Calculated properties

* Ru2CoNi2Al5 (P4mm): MACE-MPA-0 (machine-learned potential) lowest ω_opt(Γ) (< 0 if imaginary) 79.67 cm⁻¹